First-principles data

We ran vdW-DF3-opt1 on NbF4 (niobium tetrafluoride) [#139] (biaxial ε∥ = +1%, (001) plane) and found that its volume is 13.2 Å³ per atom.

When VWZn [#156] is calculated with DFT (PBEsol), the volume is 14.1 Å³ per atom.